hexagonal YPt2Zn3 (space group #191) | r2SCAN meta-GGA | formation enthalpy -0.8 eV per atom
YRuIn (space group P21/m) | r2SCAN meta-GGA | 4d-projected local density of states at the Fermi level per eV per yttrium atom 0.46 | 4d-projected local density of states at the Fermi level per eV per ruthenium atom 0.74 | 5s-projected local density of states at the Fermi level per eV per indium atom 0.060 | 5p-projected local density of states at the Fermi level per eV per indium atom 0.39
triclinic C24H32Cl12N6O2Pd3 (space group #2) | r2SCAN+rVV10 | main component Vzz of the EFG tensor at O 16.6 ×10²¹ V/m² | ηQ(O) 0.96 | absolute value of the nuclear quadrupole coupling constant of oxygen 10.3 MHz | highest NQR transition frequency for O 2.74 MHz
tetragonal Na4ThW4O16 (space group #88) | r2SCAN meta-GGA | rigidity modulus 18.9 GPa | modulus of elasticity 49.9 GPa | Poisson's ratio (μ) 0.32 | volumetric mass density 5.62 g/cm3 | hydrostatic bulk modulus 45.6 GPa | universal anisotropy factor AU 0.21
monoclinic YCrW2O8 (space group #13) | r2SCAN+U | main component Vzz of the EFG tensor at W 8.22 ×10²¹ V/m² | ηQ(W) 0.96
orthorhombic La2Ru3Sn5 (space group #72) | r2SCAN meta-GGA | main component Vzz of the EFG tensor at La 6.03 ×10²¹ V/m² | ηQ(La) 0.44 | absolute value of the nuclear quadrupole coupling constant of lanthanum 30.0 MHz | highest NQR transition frequency for La 6.31 MHz
tetragonal Ni2GaAl (space group #123) | r2SCAN meta-GGA | minimum nickel–aluminum bond distance d_min 2.48 Å | minimum nickel–gallium bond distance d_min 2.49 Å
1T-titanium disulfide | r2SCAN+rVV10 shifted to the HSE06 gap | n(0) 3.74 | ε∞ 14.0 | RI at 589 nm 4.40 | Δn(λ → ∞) 0.906 | birefringence at 589 nm 1.128 | photon energy at which the direct absorption coefficient reaches 1 μm⁻¹ 1.16 eV [experiment: refractive index = 3.79 (at 589 nm, only one index listed), electronic permittivity = 13.7 (in the basal plane, infrared reflectivity)]